First-principles data

crystal  system  theory  remark  doping-induced shift of the lowest VBM-derived level [eV]  spectral weight w of the lowest-lying state split from the VB edge [%]  valence band edge shift due to doping (second split component from the bottom) [eV]  spectral weight carried by the second-lowest component of the split valence band maximum [%]
InAlP2 (P-4m2) with Cd on 3.12% of the Al sites (3.4×10²⁰ cm⁻³)  ordered alloy, periodic array of neutral dopants, at the undoped r2SCAN lattice, no spin-orbit coupling  LAK on r2SCAN geometries  not checked against measurements  -0.307  9  0.064  89